First-principles data

Compound; Symmetry; Case; Theory; Remark; Result
gallium(III) arsenide (GaAs); F-43m, #216; Te on the As sublattice at the Ga-terminated core of the Frank partial dislocation of vacancy character, b = 1/3⟨111⟩, line direction ⟨110⟩, stacking fault on (111), lowest-energy core structure found, one defect per 16.0 Å of dislocation line; dielectric-dependent r²SCAN hybrid on r²SCAN geometries; "the same calculation in r2SCAN missed its lab check in Si; includes the potential of a charged line, which depends on the cell"; defect–dislocation binding energy for q = +1, positive for attraction 0.41 eV
wolfram (W); Im-3m, #229; gallium replacing tungsten at the 71-degree mixed (1/2)⟨111⟩ dislocation, b = 1/2⟨111⟩, ξ ∥ ⟨111⟩, (110) glide plane, defect repeated periodically every 8.2 Å along the line; RPBE on PBEsol geometries; the same calculation in r2SCAN missed its lab check; segregation energy to the dislocation, sign chosen so that positive means attraction 0.85 eV
cadmium(II) telluride (CdTe); F-43m, #216; Al on Cd's site at the Cd core of the Frank partial of interstitial type, b = 1/3⟨111⟩, line direction ⟨110⟩, stacking fault on (111), lowest-energy core structure found, one defect per 18.5 Å of dislocation line; DFT (r2SCAN); "this method missed its lab check in Si; includes the potential of a charged line, which depends on the cell"; "defect–dislocation interaction energy, attraction counted as positive, Fermi energy 0.67 eV above the valence band edge 0.54 eV; defect–dislocation interaction energy, attraction counted as positive, Fermi energy 1.15 eV above the valence band edge 0.54 eV"
InP; F-43m; interstitial F at the In core of the 30° Shockley partial, Burgers vector 1/6⟨112⟩, line along ⟨110⟩, glide plane (111), core structure: glide set, with its core atoms paired along the line, one defect per 16.7 Å of line; DFT (r2SCAN); "this method missed its lab check in Si; includes the potential of a charged line, which depends on the cell"; "defect–dislocation interaction energy, attraction counted as positive, Fermi energy 0.56 eV above the valence band edge 1.61 eV; defect–dislocation interaction energy, attraction counted as positive, Fermi energy 1.01 eV above the valence band edge 0.71 eV"
gallium(III) phosphide (GaP); F-43m, #216; Ni on Ga's site at the P core of the perfect 60° dislocation, Burgers vector 1/2⟨110⟩, line along ⟨110⟩, glide plane (111), core structure: glide set, with a 5/7 ring and a single period, one defect per 15.4 Å of line; HSE06 on r²SCAN geometries; "the same calculation in r2SCAN missed its lab check in Si; includes the potential of a charged line, which depends on the cell"; "Eb to the dislocation (Eb > 0 attractive), EF at midgap, q_core = +1, q_bulk = -1 0.54 eV; defect–dislocation binding energy for q = -1, positive for attraction 0.38 eV"
Ge; Fd-3m; interstitial Ni at the 90° Shockley partial, Burgers vector 1/6⟨112⟩, line along ⟨110⟩, glide plane (111), core structure: glide set, with the double-period reconstruction, one defect per 16.1 Å of line; dielectric-dependent r²SCAN hybrid on r²SCAN geometries; "the same calculation in r2SCAN missed its lab check in Si; an electronic state is unsure"; defect–dislocation binding energy for q = 0, positive for attraction 0.68 eV
carborundum (SiC); P63mc, #186; O substituting for C at the Si-core basal-plane 90° Shockley partial, 4H polytype, Burgers vector 1/3⟨1-100⟩, line along ⟨11-20⟩, glide plane (0001), core structure: glide set, with the single-period reconstruction, one defect per 12.3 Å of line; dielectric-dependent r²SCAN hybrid on r²SCAN geometries; "the same calculation in r2SCAN missed its lab check in Si; the clean core has a lower form, which was corrected for"; Eb to the dislocation (Eb > 0 attractive), EF at midgap, q_core = +1, q_bulk = +2 1.17 eV
gallium(III) nitride (GaN); P63mc, #186; As substituting for N at an a-type threading edge dislocation (TED), Burgers vector 1/3⟨11-20⟩, line along [0001], glide plane (1-100), core structure: 8 ring, one defect per 10.4 Å of line; HSE06 on r²SCAN geometries; "the same calculation in r2SCAN missed its lab check in Si; the clean core has a lower form, which was corrected for; the core shifts or is rebuilt, so it depends on the defects' spacing"; defect–dislocation binding energy for q = 0, positive for attraction 3.58 eV
boron monophosphide (BP); F-43m, #216; Mn_B substitutional defect at a 30° Shockley partial with B core, Burgers vector 1/6⟨112⟩, line along ⟨110⟩, glide plane (111), core structure: glide set, with its core atoms paired along the line, one defect per 12.8 Å of line; dielectric-dependent r²SCAN hybrid on r²SCAN geometries; the same calculation in r2SCAN missed its lab check in Si; Eb to the dislocation (Eb > 0 attractive), EF at midgap, q_core = 0, q_bulk = -1 1.85 eV
elemental silicon (Si); Fd-3m, #227; Co_i at the undissociated 60° dislocation core, Burgers vector 1/2⟨110⟩, line along ⟨110⟩, glide plane (111), core structure: glide set, with a 5/7 ring and its core atoms paired along the line, one defect per 15.4 Å of line; HSE06 on r²SCAN geometries; the same calculation in r2SCAN missed its lab check; "defect–dislocation binding energy for q = +1, positive for attraction 0.22 eV; defect–dislocation binding energy for q = 0, positive for attraction 0.60 eV"
platinum (Pt); Fm-3m, #225; substitutional Ir on the Pt site at the 1/2⟨110⟩ 60° dislocation, b = 1/2⟨110⟩, ξ ∥ ⟨110⟩, (111) glide plane, defect repeated periodically every 8.3 Å along the line; r²SCAN on PBEsol geometries; "this method missed its lab check in other metals; only the best place tried, as it's hardly bound or is repelled"; segregation energy to the dislocation, sign chosen so that positive means attraction 0.02 eV
niobium metal (Nb); Im-3m, #229; interstitial carbon atom at the 1/2⟨111⟩ screw dislocation, slip vector 1/2⟨111⟩, line sense along ⟨111⟩, one defect per 8.5 Å of dislocation length; RPBE on PBEsol geometries; the same calculation in r2SCAN missed its lab check in other metals; segregation energy to the dislocation, sign chosen so that positive means attraction 0.22 eV
molybdenum (Mo); Im-3m, #229; Mo-site Ta at an edge dislocation with b ∥ ⟨100⟩, b = ⟨100⟩, ξ ∥ ⟨011⟩, (011) glide plane, defect repeated periodically every 8.9 Å along the line; RPBE on PBEsol geometries; the same calculation in r2SCAN missed its lab check in other metals; segregation energy to the dislocation, sign chosen so that positive means attraction 0.23 eV
aluminium nitride (AlN); P63mc, #186; Ni substituting for Al at an a-type threading edge dislocation (TED), Burgers vector 1/3⟨11-20⟩, line along [0001], glide plane (1-100), core structure: 4 ring, one defect per 10.0 Å of line; HSE06 on r²SCAN geometries; "the same calculation in r2SCAN missed its lab check in Si; the clean core has a lower form, which was corrected for; the core shifts or is rebuilt, so it depends on the defects' spacing"; "defect–dislocation binding energy for q = -1, positive for attraction 1.51 eV; defect–dislocation binding energy for q = +1, positive for attraction 2.00 eV; defect–dislocation binding energy for q = 0, positive for attraction 1.10 eV"
zinc(II) oxide (ZnO); P63mc, #186; copper on the zinc sublattice at a threading mixed dislocation with b = 1/3⟨11-23⟩, slip vector 1/3⟨11-23⟩, slip plane (1-100), line sense [0001], minimum-energy core found, single defect in a cell 10.4 Å long along the line; DFT (r2SCAN); "this method missed its lab check in Si; may not be converged with the cell's size"; defect–dislocation binding energy for q = 0, positive for attraction 0.98 eV